K$_4$AgAuBiSb [Cm, No. 8]
functional: GGA-PBEsol
computed band gap: 1.01 eV

In$_2$PAs [P$\bar{4}$m2, No. 115], +2% strain along [001], no Poisson relaxation
functional: HSE06
computed band gap: 0.56 eV